Simulation summary

Q: What does r²SCAN with HSE06 band edges give for a substitutional Al impurity at the Sn site (AlSn) in SrSnF6 (No. 225) (remark: further charges may be stable)?
A: The emission width at 300 K (electron capture at charge 0) is 1.02 eV.